Relaxed structures from a DFT study of an SnS-type monolayer of SnS; at +2% strain along the zigzag axis with the other axis held

They can include metastable forms, forms that only their symmetry keeps from distorting, and reference structures, such as a clean host or a free molecule. Many lattices were held, and may come from another functional.

A free-standing sheet (2 S and 2 Sn atoms), relaxed in r2SCAN+rVV10:
4
Lattice="4.3359 0 0 0 4.044 0 0 0 17" pbc="T T F"
S 1.083 0 6.928
Sn 2.562 2.022 7.656
Sn 0 0 9.344
S 1.479 2.022 10.072

A free-standing sheet (2 S and 2 Sn atoms), relaxed in r2SCAN:
4
Lattice="4.4848 0 0 0 4.0254 0 0 0 17" pbc="T T F"
S 1.148 0 6.936
Sn 2.629 2.013 7.691
Sn 0.021 0 9.309
S 1.502 2.013 10.064

A free-standing sheet (2 S and 2 Sn atoms), relaxed in PBEsol:
4
Lattice="4.0879 0 0 0 4.1256 0 0 0 17" pbc="T T F"
S 0.947 0 6.937
Sn 2.443 2.063 7.576
Sn 4.06 0 9.424
S 1.469 2.063 10.063

A free-standing sheet (2 S and 2 Sn atoms), relaxed in LDA:
4
Lattice="4.0279 0 0 0 4.0813 0 0 0 17" pbc="T T F"
S 0.914 0 6.952
Sn 2.423 2.041 7.559
Sn 3.985 0 9.441
S 1.466 2.041 10.048
